Simulation summary

Formula; Space group; Method; Result
Ba2TiTaO6; Immm; r2SCAN+U; maximum integrated spin magnetization within an atomic sphere 0.67 μB
Mn2Pd5Ge; Pbam; r2SCAN; "maximum integrated spin magnetization within an atomic sphere 4.23 μB; stabilization energy of the best altermagnetic state over the best competing magnetic state -4.5 meV per magnetic atom"
LiFe6Ge6; P6/mmm; r2SCAN; "maximum integrated spin magnetization within an atomic sphere 2.41 μB; stabilization energy of the best altermagnetic state over the best competing magnetic state -74 meV per magnetic atom"
GaVO3; P2_1/m; r2SCAN+U; maximum integrated spin magnetization within an atomic sphere 1.55 μB
WFe3Ni12; P4/mmm; r2SCAN; maximum integrated spin magnetization within an atomic sphere 3.24 μB
KCmCl4; P-1; r2SCAN+rVV10; maximum integrated spin magnetization within an atomic sphere 6.66 μB
MnIr4CuGa2; P4/mmm; r2SCAN; maximum integrated spin magnetization within an atomic sphere 3.60 μB
Cr2CoIr; I4/mmm; r2SCAN; maximum integrated spin magnetization within an atomic sphere 2.63 μB
YZrBi; I4/mmm; r2SCAN+rVV10; maximum integrated spin magnetization within an atomic sphere 0.34 μB
C4H6MnO6; P2_12_12_1; r2SCAN+U+rVV10; "maximum integrated spin magnetization within an atomic sphere 4.23 μB; mean spin splitting ⟨ΔEs⟩ of the filled bands (topmost 1 eV) 0.001 eV; avg. spin splitting (CBM to CBM + 1 eV) 0.007 eV; stabilization energy of the best altermagnetic state over the best competing magnetic state 0.3 meV per magnetic atom"
K2NpSe3; C2/m; r2SCAN+rVV10; maximum integrated spin magnetization within an atomic sphere 3.06 μB
RaNiF4; Cmc21; r2SCAN+U; "maximum integrated spin magnetization within an atomic sphere 1.72 μB; stabilization energy of the best altermagnetic state over the best competing magnetic state -16 meV per magnetic atom"
Ta4Fe7Ge6; Im-3m; r2SCAN; maximum integrated spin magnetization within an atomic sphere 2.19 μB
NiRh4IrGa2; P4/mmm; r2SCAN; maximum integrated spin magnetization within an atomic sphere 0.81 μB
Sc3Al2; P4_2/mnm; r2SCAN; "maximum integrated spin magnetization within an atomic sphere 0.24 μB; stabilization energy of the best altermagnetic state over the best competing magnetic state -0.9 meV per magnetic atom"
NpAl4; Imma; r2SCAN; maximum integrated spin magnetization within an atomic sphere 3.63 μB
Sc4CoPt2; R-3m; r2SCAN; maximum integrated spin magnetization within an atomic sphere 1.27 μB
ScZr3Sn2; P-4m2; r2SCAN; maximum integrated spin magnetization within an atomic sphere 0.61 μB
WCrAl; P3m1; r2SCAN; maximum integrated spin magnetization within an atomic sphere 2.03 μB
FeTi2O5; C2/c; r2SCAN+U; "maximum integrated spin magnetization within an atomic sphere 3.46 μB; stabilization energy of the best altermagnetic state over the best competing magnetic state -1.2 meV per magnetic atom"
SrCrSn(PO4)3; R-3; r2SCAN+U; maximum integrated spin magnetization within an atomic sphere 2.44 μB
La4RuAu3; P4/mmm; r2SCAN; maximum integrated spin magnetization within an atomic sphere 0.49 μB
Sr2FeHfO6; Fm-3m; r2SCAN+U; maximum integrated spin magnetization within an atomic sphere 3.57 μB
Co2Pd6Cu; P-6m2; r2SCAN; "maximum integrated spin magnetization within an atomic sphere 2.26 μB; mean spin splitting ⟨ΔEs⟩ of the filled bands (topmost 1 eV) 0.005 eV; avg. spin splitting (CBM to CBM + 1 eV) 0.004 eV; max. current spin polarization P_max 0.0 %; stabilization energy of the best altermagnetic state over the best competing magnetic state -2.0 meV per magnetic atom"